Formula  System  Functional  Remark  Base-10 logarithm of the per-bond Eyring rate in s⁻¹ at 80 °C and an etchant concentration of 1 mol L⁻¹
the aqueous cleavage of the Si-Si bond of SiF3-SiH2PH2 (a cluster model of phosphorus-doped silicon) by F⁻  3 further explicit waters, etchant at 1 mol/L, associative path  PBE0-D3(BJ)/SMD//B3LYP-D4  this method missed its lab check; the change with temperature is unreliable  2.8